DFT results

1. Li4HfS4 (I-42m): optB88-vdW hole conductivity effective mass (directional harmonic mean) 1.533 m_0, Hill shear modulus 13.88 GPa, E_Hill 35.39 GPa, single-crystal elastic constant C11 59.97 GPa, single-crystal elastic constant C12 13.22 GPa
2. ScAu4Sn (F-43m): optB88-vdW atomic volume 20.7 Å3/atom
3. BaCaNi (P2_1/m), -1% uniaxial strain along [100]: PBEsol+DMFT max. long-lived d moment (PM state) 0.080 μB, largest instantaneous d-shell magnetic moment 0.882 μB, quasiparticle mass renormalization 1.139
4. Ca4Zn2SbAsBi2 (Cm): r2SCAN+D3(BJ)-ATM atomic volume 27.0 Å3/atom
5. Zr2Cu2Ag2InAl (P-4m2): r2SCAN phonon resistivity ρph perpendicular to c at T = 300 K 23.70 μΩ·cm, ρc (phonon-limited, 300 K) 22.55 μΩ·cm, electron-phonon coupling constant λ 0.420, electron mean free path λ (300 K) 6.213 nm
6. HfZrTiS6 (Cm): rev-vdW-DF2 calculated bandgap 0.47 eV
7. CuCoP (F-43m): rev-vdW-DF2 formation energy from the elements -0.21 eV per atom
8. NaAlBiH (P6_3mc): PET-OMat-S (machine-learned potential) Hill shear modulus 10.17 GPa, E_Hill 26.19 GPa, single-crystal elastic constant C11 47.56 GPa, single-crystal elastic constant C12 20.57 GPa, single-crystal elastic constant C13 12.23 GPa, single-crystal elastic constant C33 20.36 GPa
9. Co2NiIn2 (R3m), on the lattice of Co2NiAl2: optPBE-vdW electronic density of states near the Fermi level (within about 0.2 eV) 1.160 states/eV per atom, spin polarization P close to the Fermi level -58.87 %, largest local magnetic moment (spin contribution) 0.910 μB
10. L12 CrPt3 (Pm-3m), +1.5% biaxial strain in the (001) plane: r2SCAN crystallographic density Dx 17.67 g cm⁻³, mean distance to the closest neighbouring atom 2.752 angstrom, minimum first-shell distance around Cr 2.752 angstrom, longest center-to-vertex distance in the Cr coordination polyhedron 2.796 angstrom, strain perpendicular to the (001) plane -1.720 %
11. ZrTa3Ga2 (Fmm2): optB88-vdW electronic density of states near the Fermi level (within about 0.2 eV) 0.506 states/eV per atom
12. SrMg2Se3 (Immm): optB86b-vdW atomic volume 24.0 Å3/atom
13. Co2PtPdSi2 (P4mm): vdW-DF3-opt1 (remark: without LO-TO splitting) highest Γ-point phonon frequency 430 cm^-1
14. BaGe2F6 (Immm): r2SCAN+rVV10 electron band mass 1.31 m_0
15. Y2NiZn (Fm-3m): r2SCAN electron-phonon coupling constant λ 0.412, electron mean free path λ (300 K) 5.150 nm
16. ottemannite Sn2S3, -1% biaxial strain in the (001) plane: r2SCAN+rVV10 strain energy 1.105 meV atom⁻¹, average in-plane stress (σxx + σyy)/2 (tensile > 0) -0.756 GPa
17. Al3Ga2N4As (R3m): SOGGA11 electronic density of states near the Fermi level (within about 0.2 eV) 0.093 states/eV per atom
18. NbPd2Pt (P4/mmm): MACE-MPA-0 (machine-learned potential) lowest optical phonon frequency at Γ (imaginary shown as negative) 98.18 cm^-1
19. Al3InSe4 (Pm-3m): RPA@r2SCAN formation energy from the elements -0.49 eV per atom
20. Sb4Te4I3Cl (Cm): r2SCAN+D3(BJ) average of the 3 shortest interatomic distances from the Te site 2.976 angstrom
21. BaAgZnGa2 (I-4m2): LDA atomic volume 21.2 Å3/atom
22. CuAl2-type Ta2Ni (I4/mcm): PBEsol ρ(300 K) 45.6 μΩ·cm
23. NaLiCdO2 (P3m1): r2SCAN formation energy from the elements -1.50 eV per atom
24. MgBeHg2S4 (I-42m): PBEsol bulk modulus B0 67 GPa
25. PdAu3N (Pm-3m): SevenNet-l3i5 (machine-learned potential) lowest optical phonon frequency at Γ (imaginary shown as negative) 62.73 cm^-1
26. SrHfO3 (R-3), +1% biaxial strain in the (0001) plane: PBEsol (remark: without LO-TO splitting) highest Γ-point phonon frequency 642 cm^-1
27. KAlS2 (C2): r2SCAN lattice parameter along the a axis 12.13 angstrom, b 7.031 angstrom, cell length c 5.827 angstrom, crystallographic density Dx 1.782 g cm⁻³, mean distance to the closest neighbouring atom 2.473 angstrom, β (conventional cell) 102.5 degrees
28. VIr2Rh (P4/mmm): r2SCAN+SOC electronic density of states near the Fermi level (within about 0.2 eV) 0.492 states/eV per atom, average Fermi velocity 5.057 10⁵ m/s
29. Ba2Rh2Si3Ge3 (C2): r2SCAN electronic density of states near the Fermi level (within about 0.4 eV) 0.406 states/eV per atom, highest phonon frequency at q = 0 for the cell used in the calculation 328.9 cm^-1, E_mix (ref. BaRhGe3 and BaRhSi3, both I4mm) -4.902 meV atom⁻¹
30. Mo3Ni (Cmmm): PBEsol atomic volume 14.1 Å3/atom
31. MoPt2Ni2 (C2/m): HSE06 bulk modulus B0 270 GPa
32. Ba4SSe3 (P4/mmm): PBEsol (remark: doubtful) electron band mass 0.40 m_0